Computed values

[r2SCAN+SOC] Sc4SbTe3 [I4/mmm], (100) surface, 14.5 Å film: density of states within about 0.2 eV of the Fermi level = 0.620 states/eV per atom
[HSE] Ta5Rh4Pt(110) surface [P4/mmm], film thickness 6.0 Å: density of states within about 0.2 eV of the Fermi level = 0.700 states/eV per atom
[WC] ordered Hf0.5Ti0.5N(010) surface [Pmmn], film thickness 6.6 Å: density of states within about 0.2 eV of the Fermi level = 0.365 states/eV per atom
[r²SCAN] Pt2AgB(100) surface [P2_1/m], film thickness 11.2 Å: density of states within about 0.2 eV of the Fermi level = 0.303 states/eV per atom
[rev-vdW-DF2] Co3Ni(111) surface [Pm-3m], film thickness 8.0 Å: density of states within about 0.2 eV of the Fermi level = 1.096 states/eV per atom, largest spin moment on one atom = 1.695 μB
[r²SCAN] W2Pt4Ni3, (100) thin film, ~8 Å thick, indexed on the ordered crystal's axes: density of states within about 0.2 eV of the Fermi level = 0.773 states/eV per atom
[HISS] AgSnBi [I4mm], (100) surface, 8.4 Å film: density of states within about 0.2 eV of the Fermi level = 0.418 states/eV per atom
[HSEsol] ThIrSi3(100) surface [I4mm], film thickness 6.4 Å: density of states within about 0.2 eV of the Fermi level = 0.433 states/eV per atom
[r2SCAN+rVV10] LaScNi2Ga2(10-10) surface [P-3m1], film thickness 14.7 Å (remark: doubtful: the cells may differ in a second way, such as a distortion that only some of them made, so their differences needn't come from the stated change): density of states within about 0.2 eV of the Fermi level = 0.689 states/eV per atom
[r²SCAN] ZrIn2, (001) film, about 14 Å thick: density of states within about 0.2 eV of the Fermi level = 0.365 states/eV per atom
[HSE] ScHfIr2(100) surface [I4/mmm], film thickness 8.8 Å (remark: doubtful): density of states within about 0.2 eV of the Fermi level = 0.490 states/eV per atom
[GGA-PBEsol] Ca2Ag3In2(100) surface [C2/m], film thickness 5.1 Å (remark: doubtful): density of states within about 0.2 eV of the Fermi level = 0.502 states/eV per atom
[optB88-vdW] Cs2NbCl4I2 [I4/mmm], (100) surface, 7.7 Å film: density of states within about 0.2 eV of the Fermi level = 1.281 states/eV per atom
[HSE] TiVN [P3m1]: density of states within about 0.2 eV of the Fermi level = 0.258 states/eV per atom, mean Fermi velocity = 3.161 10⁵ m/s
[r2SCAN+D3(BJ)] AgBrCl [P2_1/m], two-dimensional (2D) nanosheet, 2 layers thick: density of states within about 0.2 eV of the Fermi level = 0.694 states/eV per atom
[r²SCAN] AgZn4 [Immm], (110) surface, 9.2 Å film: density of states within about 0.2 eV of the Fermi level = 0.284 states/eV per atom
[GGA-PBEsol] Sr3In4Ga2 [C2/m]: density of states within about 0.2 eV of the Fermi level = 0.395 states/eV per atom, shear modulus (Hill average) = 25.49 GPa, Young's modulus (Hill average) = 62.71 GPa, Poisson's ratio (Hill average) = 0.230, longitudinal speed of sound in a polycrystal = 3.559 km/s, transverse speed of sound in a polycrystal = 2.107 km/s
[HSE] YTaN2(11-20) surface [P6_3/mmc], film thickness 4.7 Å: density of states within about 0.2 eV of the Fermi level = 0.259 states/eV per atom
[HISS] Ta3Nb4Mn(110) surface [P4/mmm], film thickness 6.8 Å (remark: doubtful: the cells may be in different spin or electronic states, so their differences needn't come from the stated change): density of states within about 0.2 eV of the Fermi level = 0.622 states/eV per atom
[r²SCAN] Y3RhPd2In2Sn [Amm2]: density of states within about 0.2 eV of the Fermi level = 0.644 states/eV per atom
[HSE] TaMo8(110) surface [I4/mmm], film thickness 6.7 Å: density of states within about 0.2 eV of the Fermi level = 0.736 states/eV per atom
[HSE] ZnAl3(010) surface [C2/m], film thickness 8.4 Å: density of states within about 0.2 eV of the Fermi level = 0.341 states/eV per atom
[DFT-LDA] Ba2VO4(001) surface [I4/mmm], film thickness 19.9 Å: density of states within about 0.2 eV of the Fermi level = 0.406 states/eV per atom, spin polarisation near the Fermi level = 81.11 %, largest spin moment on one atom = 0.652 μB
[GGA-PBEsol] CaIrGaSn(110) surface [Cmc2_1], film thickness 11.8 Å (remark: doubtful): density of states within about 0.2 eV of the Fermi level = 0.446 states/eV per atom
[WC] SrCd2(110) surface [Imma], film thickness 4.3 Å (remark: doubtful): density of states within about 0.2 eV of the Fermi level = 0.378 states/eV per atom
[HSE] ZrSi2 [Cmcm]: density of states within about 0.2 eV of the Fermi level = 0.181 states/eV per atom
[GGA-PBEsol] YAu2Ga2(100) surface [I4/mmm], film thickness 7.9 Å: density of states within about 0.2 eV of the Fermi level = 0.605 states/eV per atom
[HSE] VPt4(110) surface [I4/m], film thickness 4.3 Å: density of states within about 0.2 eV of the Fermi level = 0.890 states/eV per atom
[HSE] VIr2Zn [P4/mmm]: density of states within about 0.2 eV of the Fermi level = 0.531 states/eV per atom, mean Fermi velocity = 5.947 10⁵ m/s
[HSE] BaAuSn [P63/mmc], (11-20) surface, 9.4 Å film: density of states within about 0.2 eV of the Fermi level = 0.899 states/eV per atom
[GGA-PBEsol] MgFe6Ge6(10-11) surface [P6/mmm], film thickness 7.5 Å: density of states within about 0.2 eV of the Fermi level = 0.772 states/eV per atom, spin polarisation near the Fermi level = -26.34 %, largest spin moment on one atom = 1.869 μB
[GGA-PBEsol] Ca2Mn2P2N(010) surface [C2/m], film thickness 5.5 Å: density of states within about 0.2 eV of the Fermi level = 0.540 states/eV per atom, spin polarisation near the Fermi level = 4.44 %, largest spin moment on one atom = 1.398 μB